DFT results

Task: estimate the r2SCAN ΔSCF result for the S_Si-Au_Si associate in silicon (charge -1, atom: Au with 3 Si at 2.34 Å and 1 S at 2.73 Å, part of the defect) (remark: such values missed their lab check, which had only other elements; the reference defect: the ground state's spin is unsure; one k-point can split like atoms by about 0.3 eV; the frozen core may make Au's shifts too large; less sure, as charge may have moved towards the hole).
Answer: core-level Au 4f binding-energy shift (relative to Au on Si's site at charge -1) -0.94 eV and final-state (screening) part of the Au 4f shift (relative to Au on Si's site at charge -1) 0.15 eV

Task: estimate the r2SCAN ΔSCF result for Au on Hf's site in monoclinic HfO2 (P21/c) (charge -1, atom: Au with 4 O at 1.96 to 2.03 Å, part of the defect) (remark: such values missed their lab check, which had only other elements; the frozen core may make Au's shifts too large).
Answer: core-level Au 4f binding-energy shift (relative to Au on Hf's site at charge -3) 2.72 eV, initial-state part of the Au 4f shift (relative to Au on Hf's site at charge -3) 3.09 eV and final-state (screening) part of the Au 4f shift (relative to Au on Hf's site at charge -3) -0.37 eV